First-principles data

rev-vdW-DF2 predicts that an ordered monolayer of the thiol C12H10S (R-SH → RS* + ½ H2, R = biphenyl-4-yl) on bare Cu(111) substrate (molecular coverage 3.64 nm⁻², 1 per periodic cell) (remark: this kind of calculation missed its lab check; without the metal adatoms that real thiolates bind; such changes were mostly too negative) has a work function change upon coating of -1.06 eV.
r2SCAN+rVV10 on rev-vdW-DF2 geometries gives an ordered monolayer of the alkyne C12H5F17 (R-C≡CH → RCC* + ½ H2, R = 1H,1H,2H,2H-perfluorodecyl) on bare Mo(110) substrate (molecular coverage 3.58 nm⁻², 1 per periodic cell) (remark: this kind of calculation missed its lab check; such changes were mostly too negative) a work function change upon coating of 0.62 eV.